DFT results

Q: What does r2SCAN+rVV10 give for tetragonal InLaSb$_2$ in P4/mmm?
A: The ε″ (interband, 0.5 eV) is 109, the ε″ (interband, 0.75 eV) is 49, the ε″ (interband, 1 eV) is 37, the ε″ (interband, 1.25 eV) is 20, the ε″ (interband, 1.5 eV) is 12 and the ε″ (interband, 2 eV) is 11.

Task: estimate the r2SCAN meta-GGA result for orthorhombic europium monosilicide in Cmcm.
Answer: ε″ (interband, 3 eV) 11 and ε″ (interband, 5 eV) 8.4

Q: What does r2SCAN meta-GGA give for tetragonal AuBaCuP in P4/nmm?
A: The ε″ (interband, 3 eV) is 7.6 and the ε″ (interband, 5 eV) is 6.9.

Q: What does r2SCAN+rVV10 give for tetragonal HgSb$_2$ in I4$_1$/amd?
A: The ε″ (interband, 0.5 eV) is 99, the ε″ (interband, 0.75 eV) is 69, the ε″ (interband, 1 eV) is 70, the ε″ (interband, 1.25 eV) is 65, the ε″ (interband, 1.5 eV) is 47 and the ε″ (interband, 2 eV) is 27.

Q: What does r2SCAN meta-GGA give for tetragonal Ag$_3$AuLa$_4$ in P4/mmm?
A: The ε″ (interband, 3 eV) is 6.1 and the ε″ (interband, 5 eV) is 7.1.

Q: What does r2SCAN meta-GGA give for cubic BiLa$_6$Mg$_{23}$ in Fm$\bar{3}$m?
A: The ε″ (interband, 0.5 eV) is 95, the ε″ (interband, 0.75 eV) is 71, the ε″ (interband, 1 eV) is 47, the ε″ (interband, 1.25 eV) is 34, the ε″ (interband, 1.5 eV) is 29 and the ε″ (interband, 2 eV) is 20.

Q: What does r2SCAN meta-GGA give for tetragonal CuNi$_9$Ti$_2$ in P4/mmm?
A: The ε″ (interband, 0.5 eV) is 47, the ε″ (interband, 0.75 eV) is 35, the ε″ (interband, 1 eV) is 40, the ε″ (interband, 1.25 eV) is 58, the ε″ (interband, 1.5 eV) is 61 and the ε″ (interband, 2 eV) is 32.

Task: estimate the r2SCAN meta-GGA result for BaBiO3 in Pm-3m.
Answer: ε″ (interband, 3 eV) 1.8 and ε″ (interband, 5 eV) 2.6